ordered Cd0.25Hg0.25Zn0.5S (space group P-42m, No. 111), point defect Al(Zn), site fraction 1/8 by r2SCAN => substitution energy 0.20 eV
2H-YCuO2 (space group P63/mmc, No. 194), point defect Sb(Cu), site fraction 1/8 by PBEsol => substitution energy 1.48 eV
CdI2-type ZrTe2, point defect Ti(Zr), site fraction 1/9 by HSE06+D3(BJ) (remark: doubtful: it includes the strain energy of another functional's geometry) => substitution energy 0.84 eV
CoNi3GeSi3 (space group R3, No. 146), point defect Sn(Ge), site fraction 1/4 by r2SCAN+rVV10 => substitution energy 0.99 eV